Relaxed structures from a DFT study of P substituting for Ti at the coincidence interface of C54 TiSi2(001) with N-terminated TiN(111)

They can include metastable forms and reference structures, such as a clean host or a free molecule. Learned potentials proposed many of the starting structures, and made any amorphous part.

A slab (N76PSi80Ti96), relaxed in r2SCAN with the first 59 atoms held:
253
Lattice="11.873 4.1324 0 2.3153 12.3972 0 0 0 33.91" pbc="T T F"
Ti 6.746 12.921 12.448
Ti 1.578 0.713 12.522
Ti 6.043 2.951 12.542
Ti 7.681 5.336 12.515
Ti 4.798 5.538 12.549
Ti 12.162 7.48 12.549
Ti 9.275 7.725 12.517
Ti 6.421 7.929 12.505
Ti 3.5 8.15 12.505
Ti 7.993 10.312 12.549
Ti 5.175 10.5 12.481
Ti 3.167 3.127 12.57
Ti 10.599 5.1 12.567
Ti 1.856 5.755 12.616
Ti 10.864 10.109 12.579
Ti 2.295 10.737 12.608
Ti 12.488 12.507 12.615
Ti 9.603 12.75 12.583
Ti 11.27 15.127 12.567
N 4.554 2.164 13.589
N 1.678 2.338 13.645
N 10.671 6.753 13.614
N 7.794 7.007 13.595
N 2.052 7.411 13.627
N 6.182 4.607 13.705
N 6.521 9.55 13.667
N 10.901 11.841 13.749
N 5.36 12.186 13.702
N 9.073 4.479 13.825
N 9.327 9.389 13.814
N 3.772 9.729 13.78
N 8.017 12.063 13.768
N 2.46 12.357 13.805
N 9.78 14.42 13.758
N 12.162 9.112 13.855
N 12.675 14.261 13.866
N 3.288 4.793 14.218
N 4.884 7.175 14.187
Si 6.691 12.444 15.05
Si 4.202 8.616 15.145
Ti 4.228 11.303 15.128
Ti 9.151 11.1 15.164
Ti 4.386 2.995 15.349
Si 9.044 5.598 15.298
Si 4.327 5.831 15.348
Ti 6.818 7.095 15.321
Ti 11.35 15.359 15.311
Si 1.913 1.937 15.376
Si 6.701 4.378 15.406
Ti 11.506 7.205 15.37
Si 9.211 8.439 15.38
Si 6.61 9.917 15.395
Si 11.436 12.152 15.444
Si 13.279 13.705 15.445
Si 9.079 14.273 15.39
Si 11.72 4.642 15.452
Ti 1.909 7.104 15.523
Si 11.635 9.757 15.483
Si 2.072 4.324 15.581
N 0.057 0.026 6.519
N 4.558 2.206 6.512
N 1.672 2.425 6.519
N 9.057 4.37 6.523
N 6.173 4.591 6.523
N 3.288 4.813 6.53
N 10.67 6.77 6.522
N 7.788 6.981 6.512
N 4.9 7.196 6.518
N 2.019 7.417 6.542
N 12.283 9.168 6.538
N 9.408 9.379 6.518
N 6.522 9.592 6.503
N 3.632 9.807 6.517
N 11.026 11.769 6.539
N 8.145 11.99 6.509
N 5.254 12.208 6.5
N 12.634 14.158 6.536
N 9.763 14.379 6.526
Ti 3.053 1.477 7.33
Ti 12.047 5.822 7.35
Ti 9.166 6.039 7.343
Ti 6.284 6.261 7.342
Ti 7.902 8.651 7.332
Ti 5.017 8.867 7.333
Ti 9.516 11.044 7.348
Ti 6.636 11.263 7.317
Ti 3.754 11.476 7.332
Ti 8.251 13.658 7.337
Ti 7.55 3.651 7.351
Ti 4.666 3.87 7.351
Ti 1.787 4.086 7.361
Ti 3.4 6.478 7.363
Ti 10.783 8.431 7.354
Ti 2.137 9.083 7.37
Ti 12.395 10.827 7.383
Ti 11.133 13.433 7.368
Ti 12.748 15.825 7.355
N 1.56 0.751 8.874
N 6.064 2.924 8.876
N 3.172 3.152 8.88
N 10.56 5.099 8.886
N 7.686 5.311 8.879
N 4.786 5.532 8.894
N 1.904 5.752 8.906
N 12.167 7.501 8.885
N 9.288 7.712 8.881
N 6.401 7.917 8.867
N 3.519 8.138 8.885
N 10.9 10.106 8.91
N 8.028 10.32 8.868
N 5.136 10.54 8.858
N 2.256 10.748 8.889
N 12.513 12.495 8.912
N 9.646 12.714 8.892
N 6.759 12.938 8.865
N 11.265 15.103 8.9
Ti 4.561 2.233 10.019
Ti 1.671 2.424 10.042
Ti 9.066 4.372 10.035
Ti 10.676 6.762 10.038
Ti 7.778 6.968 10.024
Ti 4.896 7.192 10.023
Ti 9.405 9.376 10.03
Ti 6.517 9.589 10.017
Ti 3.638 9.8 10.036
Ti 8.146 11.988 10.008
Ti 5.249 12.2 9.985
Ti 9.763 14.391 10.036
Ti 6.174 4.596 10.071
Ti 3.294 4.815 10.069
Ti 2.022 7.401 10.095
Ti 12.289 9.164 10.065
Ti 11.026 11.773 10.092
Ti 2.378 12.409 10.06
Ti 12.651 14.153 10.068
N 6.644 11.252 11.228
N 3.059 1.486 11.259
N 7.57 3.651 11.299
N 4.665 3.881 11.309
N 1.793 4.089 11.32
N 12.067 5.813 11.29
N 9.186 6.041 11.294
N 6.273 6.252 11.291
N 3.397 6.466 11.327
N 10.784 8.451 11.299
N 7.893 8.652 11.267
N 5.026 8.847 11.256
N 2.134 9.08 11.327
N 9.498 11.059 11.322
N 3.772 11.46 11.295
N 11.13 13.45 11.332
N 8.259 13.67 11.264
N 12.772 15.82 11.328
N 12.388 10.828 11.353
Ti 3.1 9.151 17.367
Ti 7.896 9.163 17.442
Si 3.079 11.887 17.449
Si 7.855 11.891 17.423
Ti 5.544 13.334 17.416
Ti 10.288 5.038 17.46
Ti 5.528 5.072 17.499
Si 3.233 6.423 17.529
Si 7.99 6.438 17.542
Si 5.508 7.812 17.466
Si 10.287 10.52 17.541
Si 5.527 10.683 17.475
Ti 10.235 13.287 17.462
Si 12.649 14.767 17.516
Si 0.865 2.337 17.614
Si 5.582 2.328 17.577
Si 3.189 3.643 17.581
Si 7.855 3.638 17.555
Si 10.263 7.751 17.58
Ti 12.714 9.169 17.659
Si 12.573 11.843 17.687
Si 3.169 10.575 19.527
Si 10.2 3.659 19.644
Ti 3.189 5.065 19.639
Si 3.159 7.794 19.614
Si 7.926 7.759 19.599
Ti 5.535 9.187 19.562
Si 7.905 10.593 19.619
Ti 7.871 13.283 19.643
Ti 0.837 0.863 19.669
Si 3.207 2.288 19.724
Si 0.823 3.587 19.745
Si 5.483 3.635 19.677
Ti 7.92 5.043 19.709
Si 10.358 6.419 19.657
Si 5.555 6.511 19.652
Ti 10.293 9.173 19.706
Si 5.452 11.911 19.675
Si 10.213 11.887 19.66
Ti 12.607 13.343 19.668
Si 10.253 14.715 19.679
Si 12.755 10.591 19.766
Si 4.268 9.98 21.627
Si 11.439 5.508 21.733
Si 6.82 8.48 21.655
Si 2.091 8.639 21.661
Si 11.619 8.638 21.75
Si 6.543 13.72 21.743
Ti 13.774 15.324 21.718
Si 4.404 4.632 21.78
Si 2.044 5.496 21.845
Si 6.665 5.803 21.8
Ti 9.136 7.084 21.796
Si 9.05 9.842 21.847
Ti 11.484 11.259 21.849
Si 9.045 12.603 21.821
Si 11.402 14.024 21.849
Ti 6.701 3.024 21.891
Si 9.119 4.366 21.906
Ti 4.348 7.194 21.93
Ti 6.665 11.15 21.937
Ti 1.968 2.9 21.992
Si 4.258 12.522 21.955
Si 4.458 2.971 23.35
Si 11.357 7.044 23.517
Si 1.951 7.205 23.534
Si 5.412 9.259 23.531
Si 11.668 4.184 23.899
Si 6.929 4.713 23.877
Ti 6.997 7.293 23.919
Si 9.417 8.519 23.899
Si 2.297 9.968 23.853
Si 11.481 12.698 23.907
Si 9.238 13.836 23.863
Si 9.165 5.698 24.032
Si 11.689 9.886 23.969
Ti 9.358 11.208 23.968
Ti 3.013 4.903 24.21
Ti 5.472 13.299 24.153
Ti 11.492 15.336 24.158
Si 6.79 11.139 24.598
Si 1.51 2.847 24.884
Ti 3.735 8.268 25.093
Si 5.163 5.807 25.319
Ti 5.809 3.16 25.407
Si 4.556 10.784 25.432
Si 13.054 12.918 25.73
Si 7.698 13.062 25.725
Si 1.144 0.578 25.82
Ti 11.258 8.285 25.813
Si 8.417 8.331 26.008
Ti 10.426 4.834 26.084
Ti 7.666 5.745 26.115
Ti 10.269 13.185 26.099
Si 10.864 10.77 26.286
Si 8.388 10.803 26.445
Si 7.993 3.365 26.659
P 12.307 14.839 26.727
Si 9.708 6.916 27.309

A slab (N76Si80Ti97), relaxed in r2SCAN with the first 59 atoms held:
253
Lattice="11.873 4.1324 0 2.3153 12.3972 0 0 0 33.91" pbc="T T F"
Ti 6.746 12.921 12.448
Ti 1.578 0.713 12.522
Ti 6.043 2.951 12.542
Ti 7.681 5.336 12.515
Ti 4.798 5.538 12.549
Ti 12.162 7.48 12.549
Ti 9.275 7.725 12.517
Ti 6.421 7.929 12.505
Ti 3.5 8.15 12.505
Ti 7.993 10.312 12.549
Ti 5.175 10.5 12.481
Ti 3.167 3.127 12.57
Ti 10.599 5.1 12.567
Ti 1.856 5.755 12.616
Ti 10.864 10.109 12.579
Ti 2.295 10.737 12.608
Ti 12.488 12.507 12.615
Ti 9.603 12.75 12.583
Ti 11.27 15.127 12.567
N 4.554 2.164 13.589
N 1.678 2.338 13.645
N 10.671 6.753 13.614
N 7.794 7.007 13.595
N 2.052 7.411 13.627
N 6.182 4.607 13.705
N 6.521 9.55 13.667
N 10.901 11.841 13.749
N 5.36 12.186 13.702
N 9.073 4.479 13.825
N 9.327 9.389 13.814
N 3.772 9.729 13.78
N 8.017 12.063 13.768
N 2.46 12.357 13.805
N 9.78 14.42 13.758
N 12.162 9.112 13.855
N 12.675 14.261 13.866
N 3.288 4.793 14.218
N 4.884 7.175 14.187
Si 6.691 12.444 15.05
Si 4.202 8.616 15.145
Ti 4.228 11.303 15.128
Ti 9.151 11.1 15.164
Ti 4.386 2.995 15.349
Si 9.044 5.598 15.298
Si 4.327 5.831 15.348
Ti 6.818 7.095 15.321
Ti 11.35 15.359 15.311
Si 1.913 1.937 15.376
Si 6.701 4.378 15.406
Ti 11.506 7.205 15.37
Si 9.211 8.439 15.38
Si 6.61 9.917 15.395
Si 11.436 12.152 15.444
Si 13.279 13.705 15.445
Si 9.079 14.273 15.39
Si 11.72 4.642 15.452
Ti 1.909 7.104 15.523
Si 11.635 9.757 15.483
Si 2.072 4.324 15.581
N 0.057 0.026 6.519
N 4.558 2.206 6.512
N 1.672 2.425 6.519
N 9.057 4.37 6.523
N 6.173 4.591 6.523
N 3.288 4.813 6.53
N 10.67 6.77 6.522
N 7.788 6.981 6.512
N 4.9 7.196 6.518
N 2.019 7.417 6.542
N 12.283 9.168 6.538
N 9.408 9.379 6.518
N 6.522 9.592 6.504
N 3.632 9.807 6.517
N 11.026 11.769 6.539
N 8.145 11.99 6.509
N 5.254 12.208 6.5
N 12.634 14.158 6.536
N 9.763 14.379 6.526
Ti 3.053 1.476 7.33
Ti 12.047 5.822 7.349
Ti 9.166 6.039 7.343
Ti 6.284 6.261 7.342
Ti 7.902 8.651 7.332
Ti 5.017 8.867 7.333
Ti 9.516 11.044 7.348
Ti 6.636 11.263 7.318
Ti 3.754 11.476 7.332
Ti 8.251 13.658 7.337
Ti 7.55 3.651 7.351
Ti 4.666 3.869 7.351
Ti 1.787 4.086 7.361
Ti 3.4 6.478 7.363
Ti 10.783 8.431 7.354
Ti 2.137 9.083 7.37
Ti 12.395 10.827 7.383
Ti 11.133 13.433 7.368
Ti 12.748 15.825 7.355
N 1.559 0.751 8.874
N 6.064 2.924 8.876
N 3.171 3.152 8.881
N 10.56 5.099 8.886
N 7.686 5.311 8.88
N 4.786 5.532 8.894
N 1.904 5.752 8.906
N 12.167 7.501 8.886
N 9.288 7.712 8.881
N 6.401 7.917 8.867
N 3.519 8.138 8.885
N 10.9 10.106 8.91
N 8.028 10.32 8.868
N 5.136 10.54 8.858
N 2.256 10.748 8.889
N 12.513 12.495 8.912
N 9.646 12.714 8.891
N 6.759 12.938 8.865
N 11.265 15.103 8.9
Ti 4.561 2.233 10.019
Ti 1.671 2.424 10.042
Ti 9.066 4.371 10.035
Ti 10.677 6.762 10.038
Ti 7.778 6.968 10.024
Ti 4.897 7.192 10.023
Ti 9.405 9.376 10.03
Ti 6.517 9.589 10.017
Ti 3.638 9.8 10.036
Ti 8.145 11.988 10.008
Ti 5.249 12.2 9.985
Ti 9.763 14.391 10.037
Ti 6.174 4.596 10.071
Ti 3.294 4.815 10.069
Ti 2.022 7.401 10.095
Ti 12.288 9.164 10.065
Ti 11.026 11.773 10.091
Ti 2.378 12.409 10.06
Ti 12.651 14.153 10.068
N 6.644 11.252 11.228
N 3.058 1.486 11.259
N 7.57 3.651 11.299
N 4.665 3.881 11.309
N 1.793 4.089 11.32
N 12.067 5.813 11.29
N 9.186 6.041 11.294
N 6.273 6.252 11.291
N 3.397 6.466 11.327
N 10.784 8.451 11.298
N 7.893 8.652 11.267
N 5.026 8.847 11.256
N 2.134 9.08 11.327
N 9.498 11.059 11.322
N 3.772 11.46 11.295
N 11.13 13.45 11.332
N 8.259 13.67 11.263
N 12.772 15.82 11.328
N 12.388 10.828 11.353
Ti 10.287 5.045 17.45
Ti 3.099 9.146 17.362
Ti 7.895 9.17 17.442
Si 3.087 11.889 17.44
Si 7.858 11.896 17.437
Ti 5.542 13.335 17.427
Si 7.853 3.636 17.546
Ti 5.527 5.069 17.498
Si 3.227 6.41 17.531
Si 7.99 6.45 17.532
Si 5.505 7.812 17.46
Si 10.284 10.521 17.549
Si 5.536 10.689 17.475
Ti 10.236 13.285 17.466
Si 12.647 14.772 17.503
Si 0.867 2.349 17.615
Si 5.581 2.321 17.591
Si 3.187 3.639 17.591
Si 10.265 7.761 17.578
Ti 12.715 9.169 17.666
Si 12.572 11.83 17.692
Si 3.177 10.569 19.503
Si 10.191 3.677 19.613
Si 10.357 6.418 19.643
Si 5.54 6.512 19.639
Si 3.168 7.788 19.598
Si 7.908 7.774 19.596
Ti 5.536 9.192 19.557
Si 7.907 10.594 19.633
Ti 0.848 0.86 19.651
Si 5.47 3.634 19.694
Ti 3.187 5.057 19.658
Ti 7.896 5.057 19.679
Ti 10.29 9.169 19.715
Si 5.466 11.91 19.691
Si 10.222 11.882 19.678
Ti 7.875 13.278 19.676
Ti 12.602 13.346 19.654
Si 10.232 14.716 19.675
Si 3.216 2.282 19.752
Si 0.83 3.593 19.764
Si 12.738 10.574 19.789
Si 2.062 8.589 21.622
Si 4.271 9.993 21.604
Ti 13.783 15.305 21.648
Si 11.447 5.492 21.701
Si 6.797 8.498 21.656
Si 9.115 4.404 21.811
Si 4.374 4.594 21.833
Si 6.638 5.819 21.774
Ti 9.126 7.118 21.762
Si 11.578 8.587 21.773
Si 9.069 12.58 21.849
Si 6.565 13.731 21.8
Si 11.389 14.028 21.818
Ti 6.697 3.026 21.899
Si 2.035 5.465 21.873
Ti 4.317 7.181 21.92
Si 9.066 9.861 21.865
Ti 11.52 11.265 21.9
Ti 1.951 2.859 22.022
Ti 6.664 11.139 21.982
Si 4.27 12.53 21.953
Si 4.506 2.963 23.465
Si 11.264 6.901 23.568
Si 1.949 7.189 23.555
Si 5.244 9.243 23.556
Si 2.429 9.85 23.749
Si 6.854 4.751 23.85
Si 9.049 5.749 23.93
Ti 6.927 7.341 23.924
Si 9.431 8.54 23.877
Si 9.32 13.787 23.892
Si 13.822 16.38 23.878
Si 11.84 9.799 23.963
Ti 9.54 11.202 24.02
Si 11.732 12.9 23.984
Ti 11.32 15.465 23.995
Ti 5.492 13.264 24.184
Ti 2.878 4.803 24.28
Si 6.897 11.138 24.631
Si 1.339 2.589 25.075
Ti 3.655 8.152 25.208
Si 5.139 5.747 25.349
Ti 6.058 3.135 25.494
Si 4.766 10.582 25.61
Si 3.413 12.584 25.742
Ti 11.203 8.252 25.818
Si 7.821 13.051 25.773
Ti 10.55 5.146 25.895
Si 8.382 8.399 25.979
Ti 13.146 14.656 25.955
Ti 7.696 5.676 26.098
Ti 10.453 13.224 26.134
Si 12.981 12.187 26.222
Si 11.1 10.704 26.361
Si 8.642 10.853 26.521
Si 8.571 3.325 26.589
Si 9.61 6.986 27.325

A slab (N76PSi80Ti96), relaxed in r2SCAN with the first 59 atoms held:
253
Lattice="11.873 4.1324 0 2.3153 12.3972 0 0 0 33.91" pbc="T T F"
Ti 6.746 12.921 12.448
Ti 1.578 0.713 12.522
Ti 6.043 2.951 12.542
Ti 7.681 5.336 12.515
Ti 4.798 5.538 12.549
Ti 12.162 7.48 12.549
Ti 9.275 7.725 12.517
Ti 6.421 7.929 12.505
Ti 3.5 8.15 12.505
Ti 7.993 10.312 12.549
Ti 5.175 10.5 12.481
Ti 3.167 3.127 12.57
Ti 10.599 5.1 12.567
Ti 1.856 5.755 12.616
Ti 10.864 10.109 12.579
Ti 2.295 10.737 12.608
Ti 12.488 12.507 12.615
Ti 9.603 12.75 12.583
Ti 11.27 15.127 12.567
N 4.554 2.164 13.589
N 1.678 2.338 13.645
N 10.671 6.753 13.614
N 7.794 7.007 13.595
N 2.052 7.411 13.627
N 6.182 4.607 13.705
N 6.521 9.55 13.667
N 10.901 11.841 13.749
N 5.36 12.186 13.702
N 9.073 4.479 13.825
N 9.327 9.389 13.814
N 3.772 9.729 13.78
N 8.017 12.063 13.768
N 2.46 12.357 13.805
N 9.78 14.42 13.758
N 12.162 9.112 13.855
N 12.675 14.261 13.866
N 3.288 4.793 14.218
N 4.884 7.175 14.187
Si 6.691 12.444 15.05
Si 4.202 8.616 15.145
Ti 4.228 11.303 15.128
Ti 9.151 11.1 15.164
Ti 4.386 2.995 15.349
Si 9.044 5.598 15.298
Si 4.327 5.831 15.348
Ti 6.818 7.095 15.321
Ti 11.35 15.359 15.311
Si 1.913 1.937 15.376
Si 6.701 4.378 15.406
Ti 11.506 7.205 15.37
Si 9.211 8.439 15.38
Si 6.61 9.917 15.395
Si 11.436 12.152 15.444
Si 13.279 13.705 15.445
Si 9.079 14.273 15.39
Si 11.72 4.642 15.452
Ti 1.909 7.104 15.523
Si 11.635 9.757 15.483
Si 2.072 4.324 15.581
N 0.057 0.026 6.519
N 4.558 2.206 6.512
N 1.672 2.425 6.52
N 9.057 4.37 6.523
N 6.173 4.591 6.523
N 3.288 4.813 6.53
N 10.67 6.77 6.522
N 7.788 6.981 6.512
N 4.9 7.196 6.518
N 2.019 7.417 6.542
N 12.283 9.168 6.538
N 9.408 9.379 6.518
N 6.522 9.592 6.503
N 3.632 9.807 6.517
N 11.026 11.769 6.539
N 8.145 11.99 6.509
N 5.254 12.208 6.5
N 12.634 14.158 6.536
N 9.763 14.379 6.526
Ti 3.053 1.477 7.331
Ti 12.047 5.822 7.349
Ti 9.166 6.039 7.343
Ti 6.284 6.261 7.342
Ti 7.902 8.651 7.332
Ti 5.017 8.867 7.333
Ti 9.516 11.044 7.347
Ti 6.636 11.263 7.317
Ti 3.754 11.476 7.332
Ti 8.251 13.658 7.337
Ti 7.55 3.651 7.351
Ti 4.666 3.869 7.351
Ti 1.787 4.086 7.361
Ti 3.4 6.477 7.363
Ti 10.783 8.431 7.354
Ti 2.137 9.083 7.37
Ti 12.395 10.826 7.383
Ti 11.133 13.433 7.368
Ti 12.748 15.825 7.355
N 1.559 0.751 8.874
N 6.064 2.924 8.876
N 3.172 3.153 8.88
N 10.56 5.099 8.886
N 7.686 5.311 8.88
N 4.786 5.532 8.894
N 1.904 5.752 8.906
N 12.167 7.501 8.885
N 9.288 7.712 8.881
N 6.401 7.917 8.867
N 3.519 8.138 8.886
N 10.9 10.106 8.91
N 8.028 10.32 8.868
N 5.136 10.54 8.858
N 2.256 10.748 8.89
N 12.513 12.495 8.912
N 9.646 12.714 8.892
N 6.759 12.938 8.865
N 11.266 15.103 8.901
Ti 4.561 2.233 10.02
Ti 1.671 2.424 10.042
Ti 9.066 4.371 10.035
Ti 10.676 6.762 10.038
Ti 7.778 6.968 10.024
Ti 4.897 7.191 10.023
Ti 9.405 9.376 10.03
Ti 6.518 9.588 10.017
Ti 3.638 9.8 10.035
Ti 8.146 11.988 10.008
Ti 5.249 12.2 9.985
Ti 9.763 14.391 10.037
Ti 6.174 4.596 10.07
Ti 3.294 4.815 10.069
Ti 2.022 7.401 10.095
Ti 12.288 9.165 10.065
Ti 11.026 11.773 10.091
Ti 2.378 12.409 10.06
Ti 12.65 14.152 10.068
N 6.644 11.252 11.228
N 3.058 1.485 11.259
N 7.57 3.651 11.299
N 4.665 3.881 11.309
N 1.793 4.089 11.321
N 12.067 5.813 11.29
N 9.186 6.041 11.294
N 6.272 6.253 11.291
N 3.397 6.466 11.327
N 10.784 8.451 11.298
N 7.893 8.651 11.267
N 5.026 8.847 11.256
N 2.135 9.081 11.327
N 9.499 11.059 11.322
N 3.772 11.46 11.295
N 11.13 13.45 11.332
N 8.259 13.67 11.264
N 12.772 15.82 11.328
N 12.388 10.828 11.353
Ti 3.1 9.146 17.394
Ti 7.896 9.161 17.438
Si 7.861 11.901 17.406
Ti 5.542 13.331 17.391
Ti 10.244 13.294 17.449
Ti 10.29 5.033 17.468
Ti 5.53 5.081 17.499
Si 3.234 6.425 17.54
Si 5.5 7.808 17.494
Si 10.286 10.531 17.523
Si 5.519 10.655 17.464
Si 3.062 11.848 17.46
Si 12.656 14.763 17.525
Si 0.86 2.346 17.603
Si 5.579 2.339 17.579
Si 7.86 3.645 17.551
Si 3.195 3.656 17.572
Si 7.986 6.454 17.551
Si 10.259 7.738 17.568
Ti 12.71 9.168 17.658
Si 12.585 11.85 17.689
Ti 0.808 0.861 19.631
Ti 3.171 5.043 19.649
Si 7.873 7.781 19.619
Ti 5.523 9.21 19.605
Si 3.201 10.548 19.624
Si 7.927 10.588 19.579
Si 5.469 11.919 19.596
Ti 7.859 13.292 19.636
Si 3.188 2.297 19.667
Si 5.471 3.65 19.683
Si 10.233 3.656 19.672
Ti 7.909 5.045 19.695
Si 10.351 6.417 19.659
Si 5.544 6.503 19.681
Si 3.152 7.769 19.655
Ti 10.307 9.169 19.654
Si 10.224 11.908 19.652
Ti 12.619 13.339 19.681
Si 10.255 14.709 19.667
Si 0.81 3.584 19.752
Si 12.734 10.591 19.761
Si 4.224 1.505 21.721
Si 11.456 5.536 21.743
Si 2.092 8.609 21.694
Si 6.772 8.564 21.726
Si 9.07 9.866 21.742
Si 4.367 12.583 21.743
Si 4.354 4.501 21.815
Si 1.978 5.487 21.804
Si 6.645 5.743 21.79
Ti 9.096 7.105 21.765
Si 11.538 8.611 21.759
Si 4.337 9.864 21.816
Ti 6.751 11.266 21.769
Ti 11.453 11.26 21.847
Si 9.081 12.683 21.813
Si 11.425 14.07 21.828
Ti 13.846 15.321 21.811
Ti 6.689 3.01 21.871
Si 9.134 4.37 21.851
Ti 1.978 2.904 22.015
Ti 4.304 7.091 22.011
Si 1.649 7.16 23.538
Si 4.447 2.975 23.627
Si 11.103 7.06 23.581
Si 6.776 4.516 23.926
Si 8.971 5.718 23.931
Ti 6.819 7.208 23.893
Si 9.075 8.601 23.855
Si 6.91 9.809 23.895
Ti 9.226 11.235 23.924
Si 11.319 12.77 23.87
Si 11.489 4.117 24
Si 4.733 8.754 23.959
Si 11.499 9.852 23.961
Ti 4.482 11.43 23.975
Si 8.934 13.888 23.967
Si 2.176 9.87 24.064
Ti 11.31 15.454 24.105
Ti 2.542 4.789 24.194
Si 4.808 5.804 24.645
Si 6.909 12.081 24.611
Si 0.925 2.914 25.242
Ti 3.115 7.575 25.465
Si 1.112 0.534 25.744
Ti 10.565 5.514 25.914
Ti 10.622 8.61 25.909
Si 4.095 9.851 25.913
Si 12.679 12.513 25.945
Si 7.99 8.259 26.007
Ti 10.456 13.56 26.032
Ti 7.713 5.622 26.102
P 7.008 3.302 26.294
Ti 13.658 14.967 26.321
Si 8.068 10.662 26.366
Si 10.472 11.056 26.384
Si 9.166 3.538 26.8
Si 9.314 7.075 27.49
